DFT results

With PBEsol, we obtain for Sr2AuO2Cl in R-3m (remark: doubtful) a hole effective mass m_h* harmonically averaged over directions of 5.659 m0.
With HSE06, we obtain for monoclinic SrGe4O9 in C2 (remark: doubtful) a hole effective mass m_h* harmonically averaged over directions of 1.652 m0.
Calculations on Cu2MgSiSe2Te2 in Fmm2 with PBEsol yield a hole effective mass m_h* harmonically averaged over directions of 0.261 m0, a Hill-averaged shear modulus G_H of 22.14 GPa, a Young's modulus (Voigt–Reuss–Hill average) of 59.05 GPa, a VRH Poisson's ratio of 0.334 and a longitudinal wave speed c_L in a polycrystal of 4.178 km/s.
With r²SCAN+D3(BJ), we obtain for rhombohedral TaNS in R-3m a hole effective mass m_h* harmonically averaged over directions of 3.674 m0.
With LDA, we obtain for monoclinic Mg4AsPN6 in Cm a hole effective mass m_h* harmonically averaged over directions of 1.333 m0.
With r2SCAN, we obtain for orthorhombic Sr2ZnO3 in Immm (remark: doubtful) a hole effective mass m_h* harmonically averaged over directions of 1.039 m0.
Calculations on monoclinic CsRb2NbSe3Te in Cm with PBEsol (remark: doubtful) yield a hole effective mass m_h* harmonically averaged over directions of 1.613 m0.
Calculations on trigonal Be3PbS3Se in P3m1 with MGGAC yield a hole effective mass m_h* harmonically averaged over directions of 0.627 m0.